First-principles data

the Ru(acac)3* → Ru(acac)2* + acac* step on ruthenium (10-15) bearing 4.1 adsorbed CH3 per nm² (1.69 nm² cell, acac: acetylacetonate) was studied in optB88-vdW//rev-vdW-DF2 (remark: the same calculation in rev-vdW-DF2 missed its lab check on clean surfaces' barriers; any barrier to entering the layer is left out), where its apparent activation barrier, referenced to the gas-phase reactant equals -3.06 eV.
Within RPBE//rev-vdW-DF2, the bond-breaking step MoCl4* → MoCl3* + Cl* on aluminum-precovered molybdenum (321), 5.4 Al nm⁻² (A = 1.11 nm²) is found to have an apparent activation barrier, referenced to the gas-phase reactant of -2.57 eV and a change in transition-state energy from the clean surface, with both energies relative to the gas of 1.16 eV.
the elementary step Si3H8(ads) → SiH3SiHSiH3(ads) + H(ads) on CH2CHCH2-precovered (2.9 nm⁻²) δ-Ni2Si(100) with Ni termination, indexed in the b < a < c setting (A = 1.05 nm²) was studied in optB88-vdW//rev-vdW-DF2 (remark: the same calculation in rev-vdW-DF2 missed its lab check on clean surfaces' barriers; the layer rearranges into a higher form than its reference, and a lower one may exist), where its apparent activation barrier, referenced to the gas-phase reactant equals -1.64 eV and its change in transition-state energy from the clean surface, with both energies relative to the gas equals 1.09 eV.
the surface reaction SiH2Cl2* → SiHCl2* + H* over IrSi(011), Si-terminated, axes b < a < c, with a preadsorbed F density of 10.2 per nm² (A = 1.57 nm²) was studied in RPBE//rev-vdW-DF2 (remark: the layer has a lower arrangement that the search missed; the surface itself rearranges; counts from the reactant's rearranged layer; the search may have missed a lower arrangement of the layer; may include a further rebuilding of the surface), where its apparent activation barrier, referenced to the gas-phase reactant equals 1.56 eV.
Within optB88-vdW//rev-vdW-DF2, the reaction H2* → 2 H* on Si-terminated C54-TiSi2(111) precovered with 17.6 H per nm² (1.36 nm² cell) (remark: the same calculation in rev-vdW-DF2 missed its lab check on clean surfaces' barriers; the layer has a lower arrangement that the search missed; the barrier may be too high, as the path starts above the reactants' lowest state; the surface itself rearranges; the layer rearranges into a higher form than its reference, and a lower one may exist; the search may have missed a lower arrangement of the layer; may include a further rebuilding of the surface; DFT didn't follow the whole path) is found to have an apparent activation barrier, referenced to the gas-phase reactant of 0.54 eV.
Within rev-vdW-DF2, HCHO* → CH2* + O* on Rh(111) with 2.5 Me-amd per nm² (1.57 nm² cell, Me-amd: N,N'-dimethylacetamidinate) (remark: this method missed its lab check on clean surfaces' barriers; any barrier to entering the layer is left out) is found to have an apparent activation barrier, referenced to the gas-phase reactant of -0.05 eV.
surface reaction SiH3N(CH3)2* → N(CH3)2* + SiH3* over Si-terminated tetragonal MoSi2(112) pre-covered by 16.9 Si atoms per square nanometre (A = 1.24 nm²) was studied in r2SCAN+rVV10//rev-vdW-DF2 (remark: the same calculation in rev-vdW-DF2 missed its lab check on clean surfaces' barriers; the layer has a lower arrangement that the search missed; the surface itself rearranges; the layer rearranges into a lower form than its reference), where its apparent activation barrier, referenced to the gas-phase reactant equals -0.79 eV and its change in transition-state energy from the clean surface, with both energies relative to the gas equals 0.09 eV.
the reaction H2* → 2 H* on Si-terminated PtSi(011) (axes b < a < c) precovered with 11.4 F per nm² (A = 1.58 nm²) was studied in r2SCAN+rVV10//rev-vdW-DF2 (remark: the same calculation in rev-vdW-DF2 missed its lab check on clean surfaces' barriers; the layer has a lower arrangement that the search missed; the surface itself rearranges; counts from the reactant's rearranged layer; the search may have missed a lower arrangement of the layer; may include a further rebuilding of the surface; the layer is metastable), where its apparent activation barrier, referenced to the gas-phase reactant equals 1.25 eV.